DFT results

At the vdW-DF3-opt1 level, W3Mo5 (Im-3m) shows an average DOS within approximately ±0.2 eV of the Fermi level of 0.568 states/eV per atom. According to mBJ+SOC, ThOsH6 (R-3m) has a calculated minimum direct energy gap of 2.609 eV. At the rSCAN level, Ru2Pt (P-6m2) (remark: doubtful: it includes the strain energy of another functional's geometry) shows an enthalpy of formation of 0.05 eV atom⁻¹. According to DFT (PBEsol), Pb2CdS2Se (Cm) (+1% biaxial strain in the (001) plane) has a strain energy per atom of 1.185 meV atom⁻¹ and a mean in-plane stress (negative in compression) of 0.736 GPa. According to DFT (PBEsol), SrCaNBr (P2/m) (remark: doubtful) has an electron band mass of 0.56 m_e. At the hybrid DFT (HSE06) level, Sc6TeSe12 (R-3) shows a calculated bandgap of 0.00 eV. According to DFT (PBEsol), Sr2EuCaMg2 (I4/mmm) (remark: not the ground state) has a bulk modulus B_0 of 19 GPa. At the RS-DDH level, Cs3NaMoWO8 (P3m1) (-0.5% biaxial strain in the (0001) plane) shows a calculated minimum direct energy gap of 7.932 eV. According to HSEsol, LiSr2AgSb2 (P-6m2) has a calculated minimum direct energy gap of 1.184 eV. At the DD-RSH-CAM level, Cs2CaI2Cl2 (I4/mmm) shows a calculated bandgap of 6.78 eV. According to r2SCAN+D4, Ga2BiAsO8 (Cmmm) has a calculated minimum direct energy gap of 0.381 eV. At the HISS level, HgAsP (R3m) shows a calculated minimum direct energy gap of 1.558 eV.